| Crystal | System | Functional | Remark | Result |
|---|---|---|---|---|
| gaseous Si(CF3)3 | name: tris(trifluoromethyl)silicon | B2GP-PLYP-D3(BJ)//ωB97X-D3(BJ) | not checked against measurements | vertical ionization energy 10.40 eV; AIE (cation rearranges) 6.30 eV; vertical electron affinity 2.74 eV; anion VDE 4.27 eV |
| gaseous ZnCl(Me-amd) | name: chloro(N,N'-dimethylacetamidinato)zinc | ωB97M-V//ωB97X-D3(BJ) | not checked against measurements | vertical ionization energy 8.04 eV; first adiabatic ionization energy 7.82 eV; adiabatic electron affinity (EA_a) 0.09 eV; anion VDE 1.27 eV |
| gaseous NbO(OH) | name: hydroxooxoniobium | CCSD(T)//ωB97X-D3(BJ) | not checked against measurements | vertical ionization energy 7.37 eV; first adiabatic ionization energy 7.26 eV; vertical electron affinity 1.03 eV |
| gaseous NbS | name: niobium monosulfide | r2SCAN-D4//ωB97X-D3(BJ) | not checked against measurements | vertical ionization energy 7.58 eV; first adiabatic ionization energy 7.59 eV; vertical electron affinity 0.96 eV |
| gaseous Mg(SH)2 | name: bis(sulfanyl)magnesium | CCSD(T)//ωB97X-D3(BJ) | not checked against measurements | vertical ionization energy 9.71 eV; first adiabatic ionization energy 9.42 eV; vertical electron affinity 0.36 eV; adiabatic electron affinity (EA_a) 0.92 eV; anion VDE 1.62 eV |
| gaseous CrOBr3 | name: tribromooxochromium | r2SCAN-D4//ωB97X-D3(BJ) | not checked against measurements; the double hybrid and the other functionals disagree | vertical ionization energy 9.25 eV; anion VDE 4.07 eV |
| gaseous c-C2H4O | name: ethylene oxide | PBE0-D3(BJ)//ωB97X-D3(BJ) | - | vertical ionization energy 10.51 eV; first adiabatic ionization energy 10.32 eV |
| gaseous Sb(OEt)3 | name: triethoxoantimony | B2GP-PLYP-D3(BJ)//ωB97X-D3(BJ) | not checked against measurements | vertical ionization energy 9.58 eV; AIE (cation rearranges) 8.38 eV; adiabatic electron affinity (EA_a) 0.21 eV; anion VDE 2.03 eV |
| gaseous PCl2(OEt) | name: dichloro(ethoxy)phosphine | PBE0-D3(BJ)//ωB97X-D3(BJ) | not checked against measurements | vertical ionization energy 9.92 eV; first adiabatic ionization energy 9.03 eV; adiabatic electron affinity (EA_a) 0.89 eV; anion VDE 3.13 eV |
| gaseous Hf(MeCp)2 | name: bis(methylcyclopentadienyl)hafnium | B2GP-PLYP-D3(BJ)//ωB97X-D3(BJ) | not checked against measurements; a ground state's spin is unsure | vertical ionization energy 5.29 eV; first adiabatic ionization energy 5.11 eV; vertical electron affinity 0.14 eV |
| gaseous PEt3 | name: triethylphosphine | CCSD(T)//ωB97X-D3(BJ) | - | vertical ionization energy 8.33 eV |
| gaseous InCl(NH2) | name: amidochloroindium | r2SCAN-D4//ωB97X-D3(BJ) | not checked against measurements | vertical ionization energy 8.51 eV; first adiabatic ionization energy 7.55 eV; vertical electron affinity 1.91 eV; adiabatic electron affinity (EA_a) 2.45 eV; anion VDE 2.79 eV |
| gaseous MoH5 | name: molybdenum pentahydride | B2GP-PLYP-D3(BJ)//ωB97X-D3(BJ) | not checked against measurements | vertical ionization energy 9.00 eV; AIE (cation rearranges) 7.42 eV; vertical electron affinity 0.81 eV; adiabatic electron affinity (EA_a) 1.46 eV; anion VDE 2.52 eV |
| gaseous SiH2(tBu) | name: (tert-butyl)dihydridosilicon | PBE0-D3(BJ)//ωB97X-D3(BJ) | not checked against measurements | vertical ionization energy 7.92 eV; first adiabatic ionization energy 6.87 eV; vertical electron affinity 0.64 eV; anion VDE 1.68 eV |
| gaseous RuH2(CO) | name: carbonyldihydridoruthenium | ωB97M-V//ωB97X-D3(BJ) | not checked against measurements | vertical ionization energy 8.52 eV; vertical electron affinity 0.39 eV; adiabatic electron affinity (EA_a) 1.01 eV; anion VDE 2.36 eV |
| gaseous SeBr3 | name: selenium tribromide | CCSD(T)//ωB97X-D3(BJ) | not checked against measurements | vertical ionization energy 8.76 eV; first adiabatic ionization energy 7.83 eV; vertical electron affinity 3.07 eV; adiabatic electron affinity (EA_a) 3.98 eV; anion VDE 4.25 eV |